Calculations on a slab model of the (11-20) surface of MoRuGe (about 8 Å thick (on the ordered crystal's own axes), with W for the outermost Ru) with HSEsol yield a density of states within about 0.2 eV of the Fermi energy of 0.445 states/eV per atom.